We ran r2SCAN on Ac(BH4)3 (Fm-3c) and found that its mean Bader charge (Ac) is 2.25 e, its mean Bader charge (B) is 1.80 e and its mean Bader charge (H) is -0.64 e.
When Au2SiS3 (Cmc21, orthorhombic) is calculated with r2SCAN+rVV10, the bulk modulus is 28 GPa.
When MgSbS2Cl (C2/m, monoclinic) is calculated with r2SCAN+rVV10, the shear modulus is 26.4 GPa, the Young's modulus is 64.7 GPa, the Poisson ratio is 0.23, the density is 3.66 g/cm³, the hydrostatic bulk modulus is 37.2 GPa and the universal anisotropy index is 0.52.
When HfNiPd2 (P4/mmm) is calculated with r2SCAN, the states at the Fermi level is 0.13 per eV per atom.
We ran r2SCAN on Ba8IrPt2 (C2/m, monoclinic) and found that its volume is 47 Å³ per atom.
We ran r2SCAN+U on K3La2CeO6 (C2/m, monoclinic) and found that its electron mass (normal to the ab plane) is 0.70 m_e, its electron mass (along a) is 0.97 m_e and its electron mass (along b) is 0.97 m_e.
We ran r2SCAN+U on K2Mn3V2O8(CO3) (P63/m) and found that its quadrupole coupling size (V) is 0.933 MHz, its highest NQR line (V) is 0.200 MHz, its field gradient Vzz (C) is 2.92 ×10²¹ V/m² and its field gradient's asymmetry (C) is 0.00.
When RbSc(SO4)2 (P-3m1, trigonal) is calculated with r2SCAN, the field gradient Vzz (Rb) is 1.48 ×10²¹ V/m², the field gradient's asymmetry (Rb) is 0.00, the quadrupole coupling size (Rb) is 4.78 MHz, the highest NQR line (Rb) is 2.39 MHz, the field gradient Vzz (Sc) is 0.174 ×10²¹ V/m² and the field gradient's asymmetry (Sc) is 0.00.
We ran r2SCAN on RbNaTcO4 (I-4) and found that its energy above hull is 88 meV/atom, its cohesive energy is 4.53 eV/atom and its density is 2.73 g/cm³.
We ran r2SCAN+rVV10 on Rb2CuCl7 (I4/mmm, tetragonal) and found that its gap slope with pressure is -28.6 meV/GPa, its calculated gap slope with log volume is 0.55 eV, its calculated least direct gap slope with log volume is 0.59 eV and its hydrostatic bulk modulus is 19.3 GPa.
When V3MoMn4 (Pmmm) is calculated with r2SCAN, the site moments (Mo) is -1.13 μB.
When MgZnGeO4 (Imma, orthorhombic) is calculated with r2SCAN, the r2SCAN gap without the coupling is 2.78 eV.
When C18H16Cl2N4O2S2 (P-1, triclinic) is calculated with r2SCAN+rVV10, the energy above hull is 242 meV/atom, the cohesive energy is 4.92 eV/atom and the density is 1.65 g/cm³.
When Ba3FeF9 (Pnma, orthorhombic) is calculated with r2SCAN+U shifted to the HSE06 gap, the onset of direct absorption at 1 per μm is 5.71 eV, the calculated onset above band gap is 0.44 eV, the onset of direct absorption at 10 per μm is 6.81 eV, the direct absorption at 589 nm is 0.00 per μm and the efficiency of an ideal solar cell 0.5 μm thick by direct absorption is 0.0 %.
When SrAm3V4O16 (P-4m2, tetragonal) is calculated with r2SCAN, the energy of formation is -3.0 eV per atom.
When CsK2IrO2 (Pnnm) is calculated with r2SCAN+rVV10, the distance to the next valence band of its spin is 0.00 eV.
We ran r2SCAN+U on Ba3Cr2O6 (R-3c, rhombohedral) and found that its net moment is 0.0 μB per atom.
We ran r2SCAN+rVV10 on CdAlSbPo (R3m, rhombohedral) and found that its volume is 33 Å³ per atom.
When Cs3Y3ZrSe8 (R-3m, rhombohedral) is calculated with r2SCAN+SOC, the valence spin splitting is 0.00 meV, the valence spin splitting coefficient α is 0.00 eV Å, the conduction spin splitting is 0.00 meV and the conduction spin splitting coefficient α is 0.00 eV Å.
We ran r2SCAN+rVV10 on Cs2PtPo2 (Immm, orthorhombic) and found that its energy above hull is 0.0 meV/atom, its cohesive energy is 3.31 eV/atom, its density is 7.32 g/cm³ and its formation energy with spin-orbit coupling is -0.700 eV/atom.
When MnPdAs6 (C2/m, monoclinic) is calculated with r2SCAN, the volume is 20 Å³ per atom.
When IrSi2 (Cmce, orthorhombic) is calculated with r2SCAN, the nearest neighbours (Si–Si) is 2.34 Å and the nearest neighbours (Ir–Si) is 2.45 Å.
We ran r2SCAN on Pt5Ag3 (Amm2, orthorhombic) and found that its interband ε2 (0.5 eV) is 136, its interband ε2 (0.75 eV) is 74, its interband ε2 (1 eV) is 51, its interband ε2 (1.25 eV) is 36, its interband ε2 (1.5 eV) is 27 and its interband ε2 (2 eV) is 19.
When KAsTeO6 (P312, trigonal) is calculated with r2SCAN, the hole mass (in the ab plane) is 11 m_e and the hole mass (along c) is 30 m_e.
When MnCrSbF6 (C2/c, monoclinic) is calculated with r2SCAN+U, the bulk over shear modulus is 3.65, the longitudinal sound speed is 4.10 km/s, the transverse sound speed is 1.84 km/s, the mean sound speed is 2.07 km/s, the Debye temperature is 243 K and the minimum lattice thermal conductivity is 0.67 W/(m K).
We ran r2SCAN on Ti4NbC4 (I4/m, tetragonal) and found that its wavelength (dip in reflectance) is 720 nm and its reflectance (dip in reflectance) is 52 %.
We ran r2SCAN+rVV10 on La6AsP3Se2 (C2/m, monoclinic) and found that its interband ε2 (3 eV) is 5.9 and its interband ε2 (5 eV) is 7.8.
We ran r2SCAN on ZrTiIn2 (P4/mmm, tetragonal) and found that its log moment slope with log volume is 1.83 and its hydrostatic bulk modulus is 96.9 GPa.
When SrIrP (P213, cubic) is calculated with r2SCAN, the field gradient Vzz (Sr) is -2.14 ×10²¹ V/m², the field gradient's asymmetry (Sr) is 0.00, the quadrupole coupling size (Sr) is 15.8 MHz, the highest NQR line (Sr) is 2.63 MHz, the field gradient Vzz (P) is 2.57 ×10²¹ V/m² and the field gradient's asymmetry (P) is 0.00.
When SrZn2O3 (Immm, orthorhombic) is calculated with r2SCAN, the mean Bader basin volume (Sr) is 15.9 Å³, the mean Bader basin volume (Zn) is 9.6 Å³ and the mean Bader basin volume (O) is 12.9 Å³.
We ran r2SCAN on Ti2Co21B6 (Fm-3m) and found that its states at the Fermi level per eV per atom of its element (Ti 3d) is 0.41, its states at the Fermi level per eV per atom of its element (Co 3d) is 0.90 and its states at the Fermi level per eV per atom of its element (B 2p) is 0.20.
When K3H5P4O14 (C2/c, monoclinic) is calculated with r2SCAN, the hole mass (along b) is 9.2 m_e and the hole mass (along c) is 10 m_e.